Simulation summary

Ni2SiO4 (Fd-3m)
functional: spin-polarised G0W0 from HSE06 (with r2SCAN+U's spin-orbit coupling added)
CBM spin splitting (G0W0+SOC, HSE06 starting point): 0.00 eV
G0W0(HSE06) quasiparticle gap including SOC: 6.45 eV
HSE06+G0W0+SOC energy of the lowest empty d level relative to the conduction band minimum: 0.00 eV

BaMn2O4 (P21/m, no. 11)
functional: spin-polarised G0W0 from HSE06 (with PBEsol+U's spin-orbit coupling added)
CBM spin splitting (G0W0+SOC, HSE06 starting point): 0.00 eV
G0W0(HSE06) quasiparticle gap including SOC: 3.73 eV
HSE06+G0W0+SOC energy of the lowest empty d level relative to the conduction band minimum: 0.00 eV